Calculated properties

With DFT-PBEsol, we obtain for the (110) face of B2 FeAl (thickness t = 10.1 Å) a work function of 4.66 eV. With DFT-PBEsol, we obtain for the (111) face of W [Im-3m, no. 229] (thickness t = 5.5 Å) a work function of 4.28 eV. When the (111) surface of W (Im-3m) is measured, the work function is 4.46 eV (single crystal, (111) face, field emission). With DFT (LDA), we obtain for the (111) face of L12 MgAg3 (thickness t = 7.1 Å) a work function of 4.55 eV. With DFT (LDA), we obtain for the (001) face of fcc Ni (thickness t = 15.8 Å) a work function of 4.98 eV. In experiments on the (001) surface of Ni (Fm-3m), the work function is 5.22 eV ((001) face). Calculations on the (11-20) face of Ag2In [R-3m, no. 166] (thickness t = 6.3 Å) with DFT-PBE yield a work function of 4.16 eV. Calculations on a two-dimensional crystal of AlVSe2Te2 [Pm, no. 6] (2 monolayers) with vdW-DF-C09 (remark: doubtful) yield a work function of 5.28 eV. With PW91, we obtain for the (010) face of W3GeSi5 [Fmm2, no. 42] (thickness t = 20.7 Å) a work function of 4.38 eV. Calculations on a sheet of V2Cl2FBr3 with WC (remark: doubtful) yield a work function of 5.70 eV. With DFT-PBEsol, we obtain for a thin (001)-oriented layer of Co2CuAl (thickness ≈ 8 Å, indices referred to the ordered cell) a work function of 4.81 eV. Calculations on the (001) face of Hf3C2N [Immm, no. 71] (thickness t = 14.6 Å) with DFT-PBEsol yield a work function of 3.89 eV. Calculations on the (100) face of Zr4AgCu [C2/m, no. 12] (thickness t = 22.7 Å) with DFT (LDA) yield a work function of 4.14 eV. With PBE+D3(BJ), we obtain for a two-dimensional crystal of HfTaSSe3 [Cm, no. 8] (layer count 1) (remark: doubtful) a work function of 4.92 eV. With DFT-PBE, we obtain for the (111) surface of L12 TaCo3 [Pm-3m] (6.2 Å film) a work function of 4.96 eV. With DFT-PBEsol, we obtain for the (010) face of TiNb2CN2 [Imm2, no. 44] (thickness t = 8.7 Å) a work function of 3.12 eV. With DFT-PBEsol, we obtain for a thin (10-10)-oriented layer of PtCrSb2 (t ≈ 7 Å, outermost Sb atoms replaced with Bi) a work function of 4.35 eV. With DFT (LDA), we obtain for the (110) face of LaAlGe [I41md, no. 109] (thickness t = 7.7 Å) a work function of 3.73 eV. Calculations on the (100) face of ordered PdGe0.5Si0.5 [P21, no. 4] (thickness t = 14.8 Å) with PW91 yield a work function of 4.51 eV. With PBE+rVV10L, we obtain for the (001) surface of ZrSi2 [Cmcm] (5.5 Å film) a work function of 4.32 eV. Experiment gives ZrSi2 (Cmcm) a work function of 3.8 eV (298 K). With DFT-r2SCAN, we obtain for a thin (010)-oriented layer of NiCu2 (approximately 11 Å thick) a work function of 4.78 eV. Calculations on a two-dimensional crystal of MoReS3Se [Pm, no. 6] (3 monolayers) with rVV10 (remark: doubtful) yield a work function of 4.40 eV. Calculations on the (11-20) face of ordered Zr0.5Ti0.5Ge [R-3m, no. 166] (thickness t = 3.8 Å) with revPBE yield a work function of 4.00 eV. Calculations on the (10-10) face of MoIr [R-3m, no. 166] (thickness t = 4.7 Å) with r²SCAN+rVV10 yield a work function of 4.90 eV. With DFT-PBE, we obtain for the (001) face of Zr2AlN3 [I4/mmm, no. 139] (thickness t = 20.0 Å) a work function of 2.42 eV. Calculations on a two-dimensional crystal of SbScSe2Te [R3m, no. 160] (3 monolayers) with DFT (LDA) (remark: doubtful) yield a work function of 3.94 eV. Calculations on the (100) face of Ti4CN [I-4m2, no. 119] (thickness t = 4.2 Å) with DFT (LDA) yield a work function of 3.71 eV. With DFT-PBEsol, we obtain for the (110) surface of MoGeSi [I4mm] (11.5 Å film) a work function of 4.27 eV. Calculations on the (111) face of bcc Fe [Im-3m, no. 229] (thickness t = 10.5 Å) with DFT-PBEsol yield a work function of 4.07 eV. Experiment gives the (111) surface of Fe (Im-3m) a work function of 4.81 eV (bcc, single crystal, (111) face, photoemission). With DFT-PBEsol, we obtain for a thin (001)-oriented layer of CuAuSn (t ≈ 13 Å, outermost Sn atoms replaced with Sb) a work function of 4.70 eV. Calculations on the (110) surface of CoNiSi2 [Pmm2] (8.6 Å film) with DFT (LDA) yield a work function of 5.03 eV. Calculations on the (11-20) face of delta-WN (thickness t = 10.0 Å) with DFT (LDA) yield a work function of 4.77 eV. Measurements on WN (phase not stated) find a work function of 5 eV. Calculations on the (010) surface of NbWGeSi3 [Amm2] (4.6 Å film) with DFT-PBEsol yield a work function of 4.35 eV. Calculations on the (11-20) surface of NbP [P-6m2] (11.6 Å film) with DFT (LDA) yield a work function of 4.33 eV.